MoFeGa [I4mm], +1.2% uniaxial strain along [001] by SevenNet-0 (machine-learned potential) (remark: doubtful: it relaxed to a cell whose proportions differ from the given one's by over 8%) => strain energy E_s 0.440 meV per atom, tension-positive uniaxial stress 0.862 GPa
6H-SZn by GLLB-SC => directional harmonic mean hole mass ⟨1/m_h*⟩⁻¹ 0.446 m₀ [measured: SZn (phase not stated): hole mass 0.57 m_e (weighted average)]
O3ScY [P63/mmc, hexagonal], +3% isotropic strain within the (0001) plane by LAK => theoretical bandgap 3.67 eV [measured: O3ScY (phase not stated): band gap 5.8 eV (film, co-sputtered on Ge)]
dhcp Mg [P63/mmc], started as P63/mmc by EAM (force field) => G_Hill 18.57 GPa, E_Hill 47.80 GPa, elastic stiffness coefficient c11 65.97 GPa, elastic stiffness coefficient c12 28.35 GPa, elastic stiffness coefficient c13 17.57 GPa, elastic stiffness coefficient c33 77.30 GPa [measured: Mg (hcp, P63/mmc): shear modulus 17 GPa, Young's modulus 44.3 GPa (polycrystal)]
alpha-B3BiO6 by GGA-PBEsol => E_form -2.23 eV/atom
BaO9Sr2Ti3 [P4/mmm, tetragonal], uniaxial ε_[110] = +3%, ε_⊥ = 0 by DFT-LDA => directional harmonic mean hole mass ⟨1/m_h*⟩⁻¹ 1.152 m₀
Hg3S3Se2Zn2 [Cm, monoclinic] by r²SCAN => mass per unit volume 6.682 g/cc, mean distance to the closest neighbouring atom 2.425 Å, lattice constant a 13.64 Å, lattice parameter b 4.093 Å, unit cell dimension c 10.06 Å, conventional unit-cell parameter β 119.2 deg
FeCoPtNi [P2/m] by SevenNet-0 (machine-learned potential) => V/N 12.3 Å^3/atom
CdO2Zn [P3m1, trigonal], (0001) biaxial strain, ε_∥ = +2%, ε_⊥ = 0 by MACE-MPA-0+D3(BJ) (machine-learned potential) (remark: without LO-TO splitting) => highest-frequency Γ mode without LO–TO splitting 499 cm^-1
Co2CuAl [P4/mmm] by PET-OMat-S (machine-learned potential) => bulk modulus K 166 GPa
ClScTe, sheet, uniaxially strained in-plane by +2.4%, normal to a shortest lattice vector by GGA-PBE => EA 4.83 eV
WTa3Si2Ge2 [Pm] by r²SCAN => V/N 16.1 Å^3/atom
SeTeW [P63mc, hexagonal], -0.75% isotropic strain within the (0001) plane by PBE+D3(BJ) => lowest optical phonon frequency at Γ (imaginary shown as negative) 27.95 cm^-1
Ga2In3Pt3 [Pmm2, orthorhombic] by PET-OMat-S (machine-learned potential) (remark: without LO-TO splitting) => highest-frequency Γ mode without LO–TO splitting 232 cm^-1
Br2Cl2MgPb [Cm, monoclinic] by PBE+D3(BJ) => E_form -1.49 eV/atom
MgV3Sn [R-3m] by GGA-PBE => largest local magnetic moment (spin contribution) 0.000 μB
half-Heusler AuMgSn [F-43m, cubic], at a pressure of 6 GPa by PET-MAD-S 1.6 (machine-learned potential) => lowest optical phonon frequency at Γ (imaginary shown as negative) 153.1 cm^-1
AsCdLiO4 [I-4, tetragonal] by PET-OMat-S (machine-learned potential) => bulk modulus K 49 GPa
Co3PtSi4 [R3, rhombohedral] by DFT-LDA => E_form -0.64 eV/atom
KScZr2O6 [Amm2] by GGA-PBEsol => theoretical lowest direct bandgap 3.782 eV
MoN2Zr [P-6m2, hexagonal], uniaxial ε_[1-100] = +1%, ε_⊥ = 0 by SCAN => density of states N(E) averaged over approximately E_F ± 0.2 eV 0.449 states/eV per atom, average Fermi velocity 2.641 10⁵ m/s
N8Si5Zr [Pm, monoclinic], -1.5% isotropic strain within the (010) plane by HSE06@PBE => theoretical bandgap 4.18 eV
Ag2Mg3Se4 [P-43m, cubic] by HSE06@PBE => theoretical lowest direct bandgap 1.790 eV
CuIn [P4/mmm, tetragonal] by PET-MAD-S 1.6 (machine-learned potential) => V/N 16.8 Å^3/atom
LiInTe2 [R3m] by rev-vdW-DF2 (remark: without LO-TO splitting) => highest-frequency Γ mode without LO–TO splitting 371 cm^-1
Ba2BiNbO6 [P4/mmm, tetragonal], at a pressure of 4 GPa by GGA-PBEsol => V/N 15.2 Å^3/atom
Ge3P4 [I-43d] by GGA-PBEsol => mass per unit volume 4.111 g/cc, mean distance to the closest neighbouring atom 2.359 Å, lattice constant a 8.205 Å, mean bond length between the P site and its 3 nearest neighbours 2.359 Å
AgCuPd2 [C2/m, monoclinic] by GGA-PBE => theoretical bandgap 0.00 eV
C3Hf2Ta [I4/mmm, tetragonal] by WC => E_form -0.97 eV/atom
MoSe2, sheet, uniaxially strained in-plane by +2.4%, normal to a shortest lattice vector by GFN1-xTB (tight binding) (remark: without LO-TO splitting) => highest-frequency Γ mode without LO–TO splitting 299 cm^-1
Li2O4W [Fd-3m, cubic] by GGA-PBEsol => theoretical lowest direct bandgap 4.670 eV
HfO9Pb3Sn2 [Cmmm, orthorhombic] by DFT-LDA (remark: doubtful) => directional harmonic mean hole mass ⟨1/m_h*⟩⁻¹ 0.539 m₀